compound & symmetry & system & theory & remark & result \\
\hline
beta-C2S & - & site: Ca1 & r²SCAN+U, at the ground state's structure & - & estimated energy gap from the Eu²⁺ 5d level to the bottom of the conduction band 0.56 eV \\
tetragonal Ir$_{4}$Al & I4/m, tetragonal & - & r²SCAN & - & formation energy -0.33 eV atom⁻¹ \\
tetragonal Ti$_{4}$MoRe$_{5}$ & P4/mmm, tetragonal & - & r²SCAN & - & formation energy -0.40 eV atom⁻¹ \\
PbMg7Cd24Te32 & Fmm2 & (010) surface & r²SCAN & - & γ$_{surf}$ 0.27 J/m² \\
Co5Si2B & I4/mcm & - & r²SCAN & - & crystal elongation from the Wulff construction 1; flatness of the equilibrium crystal shape 1.14; weighted surface energy γ̄ (Wulff shape) 2.16 J/m²; energy of formation for a particle 5 nanometres in size -0.125 eV atom⁻¹; degree of sphericity of the equilibrium crystal habit 0.97; area fraction of {001} facets in the Wulff shape 4.6 % \\
breathing pyrochlore LiInCr$_{4}$S$_{8}$ & - & - & r²SCAN & - & crystal elongation from the Wulff construction 1; flatness of the equilibrium crystal shape 1; percentage of total facet area from the dominant form in the equilibrium morphology 69 %; weighted surface energy γ̄ (Wulff shape) 0.63 J/m²; energy of formation for a particle 5 nanometres in size -1.001 eV atom⁻¹ \\
trigonal HfTiN & P$\bar{3}$m1, trigonal & (10$\bar{1}$3) surface plane & r²SCAN & - & WF 3.42 eV \\
monoclinic Y$_{15}$AlGe$_{16}$O$_{56}$ & Cm, monoclinic & - & r²SCAN & - & net magnetic moment μ 0.00 μ_B/atom \\
tetragonal FeAu & P4/mmm, tetragonal & (201) surface plane & r²SCAN & - & γ$_{surf}$ 1.41 J/m² \\
tetragonal CdZnTe$_{2}$ & P$\bar{4}$m2, tetragonal & sulfur in an interstitial position & r²SCAN+rVV10 & - & binding energy of a single interstitial S atom -0.88 eV; volume change on inserting one S atom 20.4 Å3; total magnetic moment of the cell with one extra S atom relative to the pristine cell 0.00 μ_B \\
LiMoO3 & Cc & - & r²SCAN+U & - & modulus of rigidity 89 GPa; modulus of elasticity 220 GPa \\
Ba5As2O2 & Ima2 & - & r²SCAN+rVV10 & - & formation energy -2.01 eV atom⁻¹ \\
SrHgSiSe4 & Ama2 & - & r²SCAN & - & modulus of rigidity 18 GPa; modulus of elasticity 46 GPa \\
CoGa7Si8O28 & P1 & (10-1) surface & r²SCAN & may be polar & γ$_{surf}$ 1.30 J/m² \\
monoclinic Mg$_{2}$Sn$_{2}$As$_{3}$P & C2, monoclinic & - & r²SCAN & - & B$_{0}$ 55 GPa \\
Sb4Te5Se & Cm & (100) surface & r²SCAN+rVV10 & - & γ$_{surf}$ 0.17 J/m² \\
trigonal Sr$_{8}$Pt$_{7}$HfTe$_{8}$O$_{48}$ & P312, trigonal & - & r²SCANh & - & average volume per atom 14.2 Å3/atom \\
tetragonal Sc$_{8}$SnSb$_{5}$ & I$\bar{4}$, tetragonal & - & r²SCAN+rVV10 & - & crystallographic density D$_{x}$ 5.51 g/cm³; signed distance to the hull of all other phases (positive above) 19 meV per atom; cohesive energy 4.65 eV atom⁻¹; N(E$_{F}$) 0.46 per eV per atom \\
tetragonal In$_{2}$BiP & I$\bar{4}$2d, tetragonal & - & HSE06 & without spin-orbit coupling & computed electronic band gap 0.00 eV \\
monoclinic Cu$_{16}$Zn$_{8}$TiSi$_{7}$S$_{32}$ & Cm, monoclinic & spin polarization neglected & r²SCANh & - & crystallographic density D$_{x}$ 4.03 g/cm³ \\
monoclinic Na$_{3}$NbO$_{4}$ (sodium orthoniobate) & C2/m, monoclinic & (010) surface plane & r²SCAN+rVV10 & - & γ$_{surf}$ 0.93 J/m² \\
tetragonal Fe$_{3}$Pt$_{2}$ & I4/mmm, tetragonal & (103) surface plane & r²SCAN & - & γ$_{surf}$ 2.10 J/m² \\
orthorhombic copper germanate & - & - & r²SCAN+rVV10 & - & net magnetic moment μ 0.00 μ_B/atom \\
rhombohedral Mg$_{8}$Sc$_{15}$NbO$_{32}$ & R$\bar{3}$m, rhombohedral & - & PBE0 & - & computed electronic band gap 2.38 eV \\